DFT results

[r²SCAN] ThPtAl [P-62m]: ΔE_f = -1.15 eV/atom
[r²SCAN+rVV10] RbHgGeSe3 [C2/m, #12]: ΔE_f = -0.61 eV/atom
[r²SCAN+rVV10] RbRhPuS3 [P21/m, #11]: ΔE_f = -1.38 eV/atom
[r²SCAN] Sr8InSn2 [C2/m, #12]: ΔE_f = -0.48 eV/atom
[r²SCAN+rVV10] Cs2SrPbSb2 [Ibam]: ΔE_f = -0.70 eV/atom
[r²SCAN] ordered In3.5Ga1.5Sn [P2/m, #10]: ΔE_f = 0.08 eV/atom
[r²SCAN] BaPdGa [P213, #198]: ΔE_f = -0.70 eV/atom
[r²SCAN] Mg5Hf3 [P4/mmm, #123]: ΔE_f = 0.02 eV/atom
[r²SCAN+rVV10] K2AuNbSe4 [Fddd, #70]: ΔE_f = -1.01 eV/atom
[r²SCAN] NiPd12Zn3 [P4/mmm]: ΔE_f = -0.23 eV/atom
[r²SCAN] PdAuF6 [P-1, #2]: ΔE_f = -1.26 eV/atom
[r²SCAN] La3CoC4 [C2/m, #12]: ΔE_f = -0.31 eV/atom
[r²SCAN] LiAc4RhO8 [Cmmm, #65]: ΔE_f = -2.97 eV/atom
[r²SCAN] RbAcCuO3 [C2/m, #12]: ΔE_f = -2.14 eV/atom
[r²SCAN] Y6Ag5Al [Cmmm]: ΔE_f = -0.35 eV/atom
[r²SCAN] RbCuMnSe2S [P21/m, #11]: ΔE_f = -0.82 eV/atom
[r²SCAN] Y3Mg3PdAu2 [P-62m]: ΔE_f = -0.72 eV/atom
[r²SCAN+rVV10] C12H24Br8Fe2N24Zn [P-3, #147]: ΔE_f = -0.08 eV/atom
[r²SCAN] PtCuGa4 [P4/mmm, #123]: ΔE_f = -0.37 eV/atom
[r²SCAN] Zr3AlB4 [Pmmm]: ΔE_f = -0.86 eV/atom
[r²SCAN] Ca6Pd3Pt [P21/m]: ΔE_f = -0.62 eV/atom
[r²SCAN] Y3Fe8Co [R-3m, #166]: ΔE_f = -0.03 eV/atom
[r²SCAN] CeNiB4 [I4/mmm, #139]: ΔE_f = -0.61 eV/atom
[r²SCAN] Mg5Pt2Ag [Pbam, #55]: ΔE_f = -0.53 eV/atom
[r²SCAN] TiTaMoCo [F-43m, #216]: ΔE_f = -0.21 eV/atom
[r²SCAN+rVV10] C12H32Br2CoO10 [P-1]: ΔE_f = -0.51 eV/atom
[r²SCAN] BaMg2(BO3)2 [P-1, #2]: ΔE_f = -2.88 eV/atom
[r²SCAN] SrMgAsH [P4/nmm]: ΔE_f = -0.96 eV/atom
[r²SCAN] ordered Ta2W0.5Mo0.5 [P4/mmm, #123]: ΔE_f = -0.12 eV/atom
[r²SCAN+U] KCeMgBr6 [P-31c, #163]: ΔE_f = -2.00 eV/atom
[r²SCAN] Ti2ZnSn [I4/mmm, #139]: ΔE_f = -0.33 eV/atom
[r²SCAN] Ca3SiO4Cl2 [P21/c, #14]: ΔE_f = -3.17 eV/atom